Computed values

| crystal | symmetry | method | elastic constant C$_{13}$ [GPa] | elastic constant C$_{33}$ [GPa] | elastic constant C$_{44}$ [GPa] | Poisson's ratio (Voigt–Reuss–Hill average) |
|---|---|---|---|---|---|---|
| ScPt$_{2}$In | No. 123 | PBEsol | 119.0 | 254.8 | 60.54 | 0.359 |